Simulation summary

DFT-PBEsol gives As substituting for Ge in BaAu3Ge (C2/m) (1 in 6) a near-Fermi-level density of states (DOS, window half-width ≈ 0.4 eV) of 0.380 states/eV per atom. DFT-r2SCAN gives V_{Al}⁰ (5-fold site) in Al₂Rh₂Ca (No. 129) (periodic cell with 30 atoms) a near-Fermi-level density of states (DOS, window half-width ≈ 0.4 eV) of 0.384 states/eV per atom. HISS predicts that Rh_{Pt}⁰ in PtRh₂Mg₅ (No. 55) (periodic cell with 32 atoms) has a near-Fermi-level density of states (DOS, window half-width ≈ 0.4 eV) of 0.276 states/eV per atom. vdW-DF-cx predicts that Ir₃VCa₂ (No. 194) has a near-Fermi-level density of states (DOS, window half-width ≈ 0.4 eV) of 0.703 states/eV per atom. DFT-r2SCAN predicts that AlRu₂Ta₃ (No. 123) has a near-Fermi-level density of states (DOS, window half-width ≈ 0.4 eV) of 0.642 states/eV per atom. GAM gives Pb_{Nb} (12-fold site) in Nb₃B₂ (No. 127) (4.17% Pb doping) a near-Fermi-level density of states (DOS, window half-width ≈ 0.4 eV) of 0.314 states/eV per atom. DFT-r2SCAN predicts that Co₃Yb (No. 166) (remark: 4f moments left out) has a near-Fermi-level density of states (DOS, window half-width ≈ 0.4 eV) of 0.786 states/eV per atom, a spin polarization near the Fermi level of -69.74 % and a largest atomic spin magnetic moment of 1.876 Bohr magnetons. WC gives ZrNbN2 (P63mc) a near-Fermi-level density of states (DOS, window half-width ≈ 0.4 eV) of 0.394 states/eV per atom. optB88-vdW predicts that Pt_{Au} in InAu₂Ni (No. 123) (1 in every 16 substituted) has a near-Fermi-level density of states (DOS, window half-width ≈ 0.4 eV) of 0.460 states/eV per atom. EV93 predicts that Bi_{Ge} in Mn₃Nb₂Ge (No. 194) (16.7% Bi doping) has a near-Fermi-level density of states (DOS, window half-width ≈ 0.4 eV) of 0.950 states/eV per atom, a spin polarization near the Fermi level of 45.05 %, a M_tot per cell of 19.1 Bohr magnetons and a largest atomic spin magnetic moment of 1.392 Bohr magnetons. DFT-r2SCAN predicts that Al₃AuY₄ (No. 123) has a near-Fermi-level density of states (DOS, window half-width ≈ 0.4 eV) of 0.523 states/eV per atom. DFT-PBEsol predicts that ScFe2SiC (Cmcm) has a near-Fermi-level density of states (DOS, window half-width ≈ 0.4 eV) of 0.842 states/eV per atom, a modulus of rigidity (Hill average) of 87.92 GPa, a polycrystalline Young's modulus (Hill) of 230.5 GPa, a ν_VRH of 0.311, a speed of sound (longitudinal, polycrystalline) of 7.613 km s⁻¹ and a polycrystalline transverse sound velocity of 3.988 km s⁻¹.